crystal	case	method	remark	result
HfSSe (S-Hf-Se from the bottom) on SnS$_2$ bilayer with the top layer displaced halfway from the AbC AcB toward the AbC BaC stacking	atomic planes listed from the bottom, A/B/C for anions, layers strained to share one in-plane unit cell	rev-vdW-DF2	not checked against measurements; sensitive to the choice of valence shells	ΔE vs. AbC AcB stacking 7.88 meV per unit cell; interlayer distance between facing atomic planes 3.093 Å
antiparallel bilayer of CdI2-type ZnCl2 on HfS2 with its upper layer shifted 5/12 of the cell's long diagonal from AbC CbA stacking	ABC notation read from the bottom, anion planes capitalized, common strained lattice, AbC AcB reached at 1/3	r2SCAN+rVV10	not checked against measurements	ΔE vs. AbC AcB stacking 7.68 meV per unit cell; interlayer distance between facing atomic planes 3.134 Å; dipole potential step (upper vacuum relative to lower vacuum) 75.9 mV
bilayer of BiTeBr (Te-Bi-Br from the bottom) midway between AbC AcB and AbC BaC stacking	stacking listed bottom to top, anions in uppercase	rev-vdW-DF2	not checked against measurements; sensitive to the choice of valence shells	ΔE vs. AbC AcB stacking 18.28 meV per unit cell; interlayer distance between facing atomic planes 3.227 Å
an antiparallel bilayer of MgCl2 on ZrS2 midway between AbC AcB and AbC BaC stacking	sites lettered from the bottom, anions in capitals, strained to a common lattice	optB86b-vdW	not checked against measurements	ΔE vs. AbC AcB stacking 14.81 meV per unit cell; interlayer distance between facing atomic planes 3.165 Å; dipole potential step (upper vacuum relative to lower vacuum) 96.5 mV
SnSSe (Se-Sn-S from the bottom) on ZrS$_2$ bilayer with the top layer displaced halfway from the AbC AcB toward the AbC BaC stacking	atomic planes listed from the bottom, A/B/C for anions, layers strained to share one in-plane unit cell	DFT-LDA	not checked against measurements	ΔE vs. AbC AcB stacking 24.84 meV per unit cell; interlayer distance between facing atomic planes 2.973 Å; dipole potential step (upper vacuum relative to lower vacuum) -179.0 mV